Simulation summary

1. Ca4Cu3Al in Pmm2, lithium on the copper site (LiCu) (site 1 of 3), 1 in 12: DFT-PBEsol substitution energy 0.34 eV
2. Zr3O in R-3c, Pd substituting for Zr, 1 in 24: DFT-PBEsol substitution energy 0.92 eV
3. ZrTiZn4 in F-43m, Li substituting for Zn, 1 in 16: PET-OMat-S (machine-learned potential) substitution energy 0.55 eV
4. ordered In0.5Ga0.5P0.75As0.25 in Amm2, silicon on the indium site (SiIn), 1 in 8: DFT-r2SCAN substitution energy 1.34 eV
5. La3SbO3 in P-1, germanium on the antimony site (GeSb), 1 in 4: DFT-r2SCAN (remark: doubtful) substitution energy 1.57 eV
6. TaSSe, arsenic on the sulfur site (AsS) in a sheet, 1 in 12: MACE-MPA-0 (machine-learned potential) substitution energy 1.72 eV
7. Zn4SnGeO8 in I-4m2, Al substituting for Zn, 1 in 8: AM05 (remark: doubtful: it includes the strain energy of another functional's geometry) substitution energy -2.95 eV
8. ordered SrAg2Sb0.5As1.5 in C222, tin on the arsenic site (SnAs) (8-fold site), 1 in 9: PET-MAD-S 1.6 (machine-learned potential) substitution energy -0.12 eV
9. Ca2AgAl7 in P-4m2, copper on the silver site (CuAg), 1 in 4: MACE-MPA-0 (machine-learned potential) substitution energy 0.03 eV
10. Ba4SbSe2Br in I4/mmm, sulfur on the selenium site (SSe), 1 in 8: DFT-HSE06 (remark: doubtful: it includes the strain energy of another functional's geometry) substitution energy 0.19 eV
11. In6N3PAs2 in Cm, oxygen on the nitrogen site (ON) (site 2 of 3), 1 in 9: DFT-HSE06 (remark: doubtful) substitution energy -2.69 eV
12. Pd5Al3 in Pbam, platinum on the palladium site (PtPd) (next to 5 Al and 7 Pd), 1 in 20: DFT-r2SCAN substitution energy -0.21 eV